Within PBEsol, Si substituting for B in NaBC (P63/mmc) (1 in 18) is found to have a substitutional energy of 1.7 eV.